First-principles data

compound & space group & system & functional & remark & result \\
\hline
AlN & - & V(Al)–S(N) center & r2SCAN & S_N–v_Al can rearrange into a lower defect & lowest energy found relative to the nearest pair (charge -2, 3.08 Å apart) 1.83 eV; lowest energy found relative to the nearest pair (charge -2, 3.64 Å apart) 2.02 eV; lowest energy found relative to the nearest pair (charge -2, 4.37 Å apart) 1.96 eV \\
wurtzite GaN & P63mc & As on N's site next to O on N's site & r2SCAN & - & lowest energy found relative to the nearest pair (charge +1, 4.5 Å apart) 0.09 eV \\
monoclinic ZrO2 & No. 14 & V(O)–Nb(Zr) center & r2SCAN & - & lowest energy found relative to the nearest pair (charge +3, 4.91 Å apart) -0.03 eV; lowest energy found relative to the nearest pair (charge +3, 5.02 Å apart) -0.03 eV \\
GaAs & - & Mg(Ga)–Cu(Ga) center & r2SCAN & - & lowest energy found relative to the nearest pair (charge -3, 5.67 Å apart) -0.19 eV \\
monoclinic HfO2 & - & Y(Hf)–C(O) center & r2SCAN & - & lowest energy found relative to the nearest pair (charge -3, 3.84 Å apart) -0.57 eV; lowest energy found relative to the nearest pair (charge -3, 4.02 Å apart) -0.51 eV; lowest energy found relative to the nearest pair (charge -3, 4.24 Å apart) -0.50 eV; lowest energy found relative to the nearest pair (charge -3, 4.36 Å apart) -0.54 eV; lowest energy found relative to the nearest pair (charge -3, 4.45 Å apart) -0.49 eV; lowest energy found relative to the nearest pair (charge -3, 4.49 Å apart) -0.35 eV \\